First-principles data

r2SCAN predicts that a neutral V_Ba center in Ba-Ca-La-Ni compound BaCa2LaNi (space group P4/mmm, No. 123) (periodic cell with 30 atoms) has a mean outward displacement of first-shell atoms from the defect site of -0.140 Å and a maximum atomic displacement in the host lattice of 0.217 Å.
PBEsol gives a neutral V_Pd center (site 6 of 6) in palladium indium arsenide Pd3InAs (space group P1, No. 1) (periodic cell with 30 atoms) a mean outward displacement of first-shell atoms from the defect site of -0.025 Å and a maximum atomic displacement in the host lattice of 0.220 Å.
r2SCAN predicts that a neutral V_Cl center in ordered CsCl0.75Br0.25 (space group Pm-3m, No. 221) (periodic cell with 32 atoms) has a mean outward displacement of first-shell atoms from the defect site of 0.061 Å and a maximum atomic displacement in the host lattice of 0.064 Å.
r2SCAN predicts that a neutral La vacancy in La2Pd3AuAs4 (space group P-4m2) (30-atom cell) has a mean outward displacement of first-shell atoms from the defect site of -0.004 Å and a maximum atomic displacement in the host lattice of 0.087 Å.
r2SCAN predicts that a neutral V_In center (next to 2 Sb and 4 Se) in In4SbSe3 (space group I4/mmm, No. 139) (periodic cell with 32 atoms) has a mean outward displacement of first-shell atoms from the defect site of 0.062 Å and a maximum atomic displacement in the host lattice of 0.123 Å.
r2SCAN predicts that a neutral Mg_Pt center (next to 2 Mg and 10 Pt) in Mg-Pt compound MgPt3 (space group Cmmm, No. 65) (periodic cell with 32 atoms) has a mean outward displacement of first-shell atoms from the defect site of -0.003 Å and a maximum atomic displacement in the host lattice of 0.085 Å.
r2SCAN predicts that a neutral Sb_In center in ordered In0.5Al0.5P0.5Sb0.5 (space group Pmc2_1, No. 26) (periodic cell with 32 atoms) has a mean outward displacement of first-shell atoms from the defect site of 0.134 Å and a maximum atomic displacement in the host lattice of 0.275 Å.
r2SCAN gives a neutral Te vacancy (next to 2 Cd and 2 Hg) in CdHg2ZnTe4 (space group P-4m2) (32-atom cell) a mean outward displacement of first-shell atoms from the defect site of -0.204 Å and a maximum atomic displacement in the host lattice of 0.924 Å.